Simulation summary

At the ωB97M-V//ωB97X-D3(BJ) level, gaseous IrHCl⁻ (triplet, anion of: chlorohydridoiridium) (remark: the singlet is spin-contaminated, so the true gap is probably about twice this) shows an electronic energy of the singlet state with respect to the triplet state of 0.41 eV.
At the RPBE level, regular Si–Si bond near the Si(001)/Si₄O₅N₂ interface (1.0 Å into the Si from interface 1, total charge 0, reaction: Si-Si + H2O → Si-OH + H-Si) (remark: one path at one site in one model; not checked against measurements) shows an energy of the initial state with respect to the neutral site plus free H₂O of 0.15 eV, an apparent activation energy relative to the separated neutral site and gas-phase H₂O of 2.27 eV and a FS energy referenced to the separated reactants, neutral site and gas-phase H₂O of 0.62 eV.
At the DFT-PBEsol level, the band of the symmetric N-H stretch of hydrogen-bonded NH2 bonded to Al (one mode per cell) at the reacting site after the step N-H* + Hf(NMe2)4 → N-Hf(NMe2)3* + HNMe2 on AlN(10-10) surface with each top-layer Al capped by one NH₂ and each top-layer N by one H (simulation cell of 0.9 nm²) (remark: not checked against measurements; the product may have lower forms; rough, from few k-points) shows an absolute IR intensity A per cell (E ∥ surface, both directions summed) of 300 km/mol.
At the ωB97M-V/SMD//B3LYP-D4 level, rupture of the silicon–carbon bond of the low-k organosilicate model compound SiF₃-CH₃ by the NH₂O⁻ anion in an aqueous medium (associative pathway, 3 additional explicit waters, etchant concentration 1 mol/L) (remark: this method missed its lab check) shows a contribution of the gas-phase electronic energy to Δ‡G at T = 25 °C of 233.6 kJ mol⁻¹, an implicit solvation term in ΔG‡ (25 °C) of -112.4 kJ mol⁻¹, a zero-point component ΔE_ZPE of the Gibbs activation energy at 25 °C of -7.1 kJ mol⁻¹, a thermal enthalpy part of the Gibbs energy barrier at 25 °C of -5.1 kJ mol⁻¹ and an entropy correction (-TΔS) to the Gibbs activation energy at 25 °C of 14.8 kJ mol⁻¹.
According to DFT-r2SCAN, wurtzite-structure GaN with 33.3% of its cation sites occupied by Gd ((0001) film, ε_xx = ε_yy = -3%, single SQS cell (Ga₃₂Gd₁₆N₄₈)) (remark: not checked against measurements) has an electromechanical coupling coefficient k_t² of 1.2 %.
According to DFT-r2SCAN, an O atom (bonded to 1 In, 1 Ga and 2 Zn; 3.05 Å from the defect) at an O vacancy holding two H (charge +2; as one H on metal and a hydroxyl; the missing O was bonded to 3 In; nearest metals In at 2.0 Å, In at 2.1 Å, In at 2.3 Å, Zn at 3.1 Å and In at 3.2 Å) in amorphous InGaZnO4 (remark: not checked against measurements; a learned potential made the glass; without the cell's charged background, about 0.2 eV higher per unit of positive charge; with the core hole its sign may differ) has an initial-state oxygen 1s core-electron binding energy minus its mean value in the film without defects of 0.33 eV and an O 1s binding energy shift without final-state effects, relative to the same atom in the absence of the defect of -0.05 eV.
According to DFT-r2SCAN, an O atom (bonded to 2 In and 1 Ga; 3.81 Å from the defect) at interstitial H (charge -1; as a hydroxyl; nearest metals Ga at 2.4 Å, In at 2.6 Å, In at 2.6 Å, Ga at 2.8 Å and In at 2.9 Å) in amorphous In-Ga mixed oxide with a molar In-to-Ga ratio of 2:1 (remark: such values missed their lab check; a learned potential made the glass; metals trap two of the electrons, and in HSE06 such forms are almost never as stable as charge +1) has a ¹⁷O quadrupole coupling C_Q (eQV_zz/h) of 4.47 MHz and a η (EFG) of 0.27.
According to DFT-r2SCAN, a Ga atom (bonded to 5 O; to 4 O without the defect; 3.84 Å from the defect) at interstitial H (charge -1; as H on metal; nearest metals Ga at 1.6 Å, Ga at 1.9 Å, Ga at 2.6 Å, Zn at 2.7 Å and Zn at 3.2 Å) in amorphous Ga-Zn mixed oxide with a molar Ga-to-Zn ratio of 2:1 (remark: not checked against measurements; a learned potential made the glass; usually not the lowest form at this charge; without the cell's charged background, about 0.2 eV higher per unit of positive charge; with the core hole its sign may differ) has an initial-state gallium 1s core-electron binding energy minus its mean value in the film without defects of -0.04 eV and a Ga 1s binding energy shift without final-state effects, relative to the same atom in the absence of the defect of -0.34 eV.
At the DFT-PBEsol level, the Σ21 (4-21)[11-2] symmetric tilt grain boundary in rock-salt ZrN (remark: not checked against measurements) shows an ideal work of separation of 2.75 J m⁻².
According to DFT-r2SCAN, an O atom (bonded to 4 Zn; 2.99 Å from the defect) at an O vacancy holding one H (charge -1; as H on metal; the missing O was bonded to 1 Ga and 2 Zn; nearest metals Zn at 1.8 Å, Zn at 2.1 Å, Zn at 2.7 Å, Zn at 2.7 Å and Ga at 2.9 Å) in amorphous Ga-Zn mixed oxide with a molar Ga-to-Zn ratio of 1:5 (remark: not checked against measurements; a learned potential made the glass; metals trap two of the electrons, and in HSE06 such forms are almost never as stable as charge +1; without the cell's charged background, about 0.2 eV higher per unit of positive charge; with the core hole its sign may differ) has an initial-state oxygen 1s core-electron binding energy minus its mean value in the film without defects of -0.43 eV and an O 1s binding energy shift without final-state effects, relative to the same atom in the absence of the defect of -0.04 eV.
According to scalar-relativistic ωB97M-V, a pair of neutral Ge and Ru atoms in vacuum (lowest electronic state found, relative to the separated-atom limit) (remark: not checked against measurements) has an E_int at R = 1.3 Å of 36.26 eV, an E_int at R = 1.4 Å of 21.24 eV, an E_int at R = 1.5 Å of 11.74 eV, an E_int at R = 1.6 Å of 5.761 eV, an E_int at R = 1.8 Å of -0.437 eV and an E_int at R = 2 Å of -2.538 eV.
At the HISS + one-dimensional multiphonon theory with HSE06 coupling level, a Re_Ga center in hexagonal GaN (total magnetic moment 1 μB for q = +1 and 0 μB for q = 0) (remark: other routes probably dominate; such values missed their lab check badly, and real capture can be far faster) shows an electron capture cross-section σ_n at 300 K via direct multiphonon emission, defect charge q = +1 before capture of 5.2e-19 cm².
According to r²SCAN+rVV10//rev-vdW-DF2, the elementary step *CH₃C(O)₂CHC(CH₃)O → *acac + *O over Ru(10-15) (acac: acetylacetonate) (remark: not checked against measurements) has a ΔE_rxn (species adsorbed separately) of -0.82 eV.
According to scalar-relativistic r²SCAN, a pair of neutral B and Se atoms in vacuum (most stable electronic state found) has an energy difference ΔE between the second-lowest and lowest electronic configurations found at a separation of 0.15 Å of 0.94 eV, an energy difference ΔE between the second-lowest and lowest electronic configurations found at a separation of 0.2 Å of 0.56 eV, an energy difference ΔE between the second-lowest and lowest electronic configurations found at a separation of 0.25 Å of 0.34 eV, an energy difference ΔE between the second-lowest and lowest electronic configurations found at a separation of 0.3 Å of 0.23 eV, an energy difference ΔE between the second-lowest and lowest electronic configurations found at a separation of 0.35 Å of 0.40 eV and an energy difference ΔE between the second-lowest and lowest electronic configurations found at a separation of 0.4 Å of 0.61 eV.
At the DFT-PBEsol level, the Cl adatom on the (111) surface of Ag [Fm-3m] (unreconstructed stepped (332) surface, 13.2 Å wide terraces, close-packed B steps with triangular microfacets, one Cl at the terrace center every 8.6 Å parallel to the step, each bound to 1 terrace Ag) (remark: not checked against measurements; on a coarse k-mesh; may be a saddle) shows an energy relative to the most stable mid-terrace site of 0.45 eV.
At the ωB97M-V//r²SCAN+rVV10 level, the reaction O-H* + HfCl4 → O-HfCl3* + HCl at a full inhibitor layer of 1,2,4-triazole (bound by triazole + OH* → C2H2N3* + H2O; 3.4 per nm²), less one molecule per cell, on amorphous SiO2 with 4.1 OH per nm² (1.45 nm² cell) (remark: not checked against measurements; one patch of a glass that a learned potential made; the slab has a lower form) shows an E_TS relative to the separated reactants of -1.03 eV, an E_TS − E_IS, with the adsorbed state as initial state (IS) of 0.78 eV, an increase in TS energy caused by the inhibitor, relative to the uninhibited surface, each at its best site of -0.32 eV, a reaction energy from the separated reactants to the adsorbed products of -1.67 eV and an overall energy change of reaction from isolated reactants to isolated products of -1.25 eV.
At the r²SCAN on PBEsol geometries level, phosphorus atoms randomly occupying silicon lattice sites in NiSi₂ [Fm-3m] (Si-site fraction 18%, overall site fraction 12.1/100) shows an approximate percentage of the projected density of states at E_F on Ni atoms of 63 %, an approximate percentage of the projected density of states at E_F on Si atoms of 27 % and an approximate percentage of the projected density of states at E_F on P atoms of 10 %.
According to LC-ωPBE, trivalent Si center back-bonded to two N atoms and one O atom near the Si(001)/Si₂N₂O interface (3.5 Å into the amorphous Si2N2O from interface 1, total charge 0, reaction: Si• + HCl → Si-Cl + H) (remark: one path at one site in one model; an end point may not be fully relaxed; not checked against measurements) has a reaction energy from isolated reactants to isolated products of 0.86 eV.
At the r²SCAN with HSE06 band edges level, S on Ge's site in zinc-blende GeSi [F-43m] (with the pure elements as reservoirs) (remark: not checked against measurements) shows a defect formation energy with E_F halfway between the VBM and CBM of 1.62 eV and a most stable charge state with the Fermi level at midgap of 1 e.
At the a mean-field microkinetic model on r²SCAN+rVV10//rev-vdW-DF2 (worse than guessing on published processes) level, thermal ALD of RhAl on Al/Rh-terminated RhAl(110) from Rh(CH2CHCH2)3, then Al(CH3)2Cl, then H2 (doses: 10 Pa for 2 s then 100 Pa for 10 s then 100 Pa for 10 s, with 5 s purges) (remark: this model missed its lab check; the model has no sink for the precursor's carbon, so any that stays limits growth; self-limited growth, with solid C favoured; not yet steady) shows a net growth per cycle (GPC) of Al at 100 °C of 0.23 atoms/nm² and a net growth per cycle (GPC) of Rh at 100 °C of 0.23 atoms/nm².
According to LC-ωPBE-D3(BJ)/SMD//B3LYP-D4, Ge–O bond cleavage in GeH₂(SiH₃)-OH (a cluster model of SiGe) by F⁻ in aqueous solution (associative pathway, 3 additional explicit waters, etchant concentration 1 mol/L) (remark: this method missed its lab check; the change with temperature is unreliable; rough, as its top isn't a saddle) has a lg(k/s⁻¹) per bond from Eyring theory at 80 °C and c(etchant) = 1 mol/L of -1.4.
At the RPBE level, Al at the Mo(001)/TiN(001) coincidence interface (area per solute 0.79 nm², supercell with 8:9 surface cells, rotation angle 45°, in-plane strains in TiN of -0.7% and -0.7%) (remark: not checked against measurements; an idealized interface, with no sites tried inside the TiN) shows an E_seg,min (from a bulk Mo substitutional site, negative if bound) of -0.93 eV.
At the PBEsol on r²SCAN geometries level, interstitial Mg in amorphous Al₂O₃ (for q = 0, averaged over cells with only the lowest-energy site of each counted) (remark: not checked against measurements; a learned potential made the glass; charge or spin leaves the guest in some cells) shows a solution energy relative to bulk Mg of 0.35 eV and a solution energy relative to a free Mg atom of -1.36 eV.
According to transition-state theory on PBE0-D3(BJ), the gas-phase reaction GeH3(hmds) → GeH2 + SiMe3(NHSiMe3) (hmds: bis(trimethylsilyl)amido) (remark: not checked against measurements) has a log10(k∞/s⁻¹) at 200 °C of -10.9, a log10(k∞/s⁻¹) at 300 °C of -6.7 and a log10(k∞/s⁻¹) at 400 °C of -3.7.